Computed values

| formula | method | remark | thermodynamic threshold energy at 0 K [eV] |
|---|---|---|---|
| gas-phase dissociative electron attachment e⁻ + ZnMe(OSiH3) → ZnMe⁻ + SiH3O | PBE0-D3(BJ)//ωB97X-D3(BJ) | not checked against measurements | 3.74 |